Computed values

1. WSi2 (space group #139), 0.2 at.% excess W: r²SCAN + transition-state theory with r²SCAN vibrations (remark: this method missed its lab check on diffusion in compounds; uses lower magnetic states in which it wasn't relaxed; may not be converged with the cell's size; a lower path may exist) Arrhenius activation energy at 300 °C of the net-transport (not tracer) diffusivity of W (in the basal plane) 1.24 eV, log10 of the net-transport (not tracer) diffusivity of W in cm²/s at 100 °C (in the basal plane) -21.7, log10 of the net-transport (not tracer) diffusivity of W in cm²/s at 300 °C (in the basal plane) -15.8, log10 of the net-transport (not tracer) diffusivity of W in cm²/s at 400 °C (in the basal plane) -14.2, prefactor of the net-transport (not tracer) diffusivity of W (in the basal plane) 1e-05 cm²/s, activation volume of the net-transport (not tracer) diffusivity of W (in the basal plane) 0.25 atomic volumes